crystal	case	theory	remark	d_TS(Si–C) of the bond cleaved in the reaction [Å]	TS imaginary frequency (lower bound) [cm⁻¹]	ZPE correction to the barrier [eV]
bare Mo(110) surface	reaction C4H11OSi* → CH3* + C3H8OSi* at a full inhibitor layer of methoxytrimethylsilane (bound by SiMe3(OMe) → SiC4H11O* + ½ H2; 2.6 per nm²), 1.54 nm² cell	r2SCAN+rVV10	other bonds change too	2.13	202	-0.09
bare W(110) surface	reaction C5H15N2Si* → CH3* + C4H12N2Si* at a full inhibitor layer of tris(dimethylamino)(methyl)silane (bound by SiMe(NMe2)3 → SiC5H15N2* + C2H6N*; 1.3 per nm²), 1.48 nm² cell	r2SCAN+rVV10	-	2.50	113	-0.05